Computed values

Compound, Case, Functional, Remark, Segregation energy from a substitutional site in bulk NiSi (negative if bound) [eV]
Si on the Ni site at the (101) twin boundary in MnP-type NiSi, "substituting on the most open Ni site, one antisite atom per 1.01 nm²", DFT-r2SCAN, not checked against measurements; the antisite atom relaxes over 1 Å off that site, -1.86